Calculated properties

* Al3PAsSb (P3m1): PET-OMAD-S+D3(BJ) (machine-learned potential) cell volume per atom 23.2 A^3/atom
* perovskite-type Mn4C: SevenNet-l3i5 (machine-learned potential) formation energy from the elements 0.04 eV/atom
* tetragonal Mo4CrMn3 (P4/mmm, no. 123): BEEF-vdW (remark: doubtful) magnetic moment per atom 0.49 Bohr magnetons per atom
* monoclinic La2YIn3S6 (C2/m, no. 12), biaxially strained by +2.25% in the (010) plane: r²SCAN reciprocal of the direction-averaged inverse hole effective mass 0.387 m₀, strain energy 6.923 meV atom⁻¹, average in-plane normal stress (+ tensile, − compressive) 1.772 GPa
* HfSnTe4 (P-3m1), at 8 GPa: r²SCAN+rVV10 near-Fermi-level density of states (DOS, window half-width ≈ 0.4 eV) 0.334 states/eV per atom
* monoclinic CoCr2Se4 (C2/m, no. 12), biaxially strained by +1.5% in the (001) plane: MACE-MPA-0 (machine-learned potential) cell volume per atom 18.8 A^3/atom
* rhombohedral CsBiS2 (R3m, no. 160), cell parameters taken from RbBiS2: WC CBM effective mass 0.22 m₀
* Ti2Cl3Br3 (Amm2): rev-vdW-DF2 formation energy from the elements -1.66 eV/atom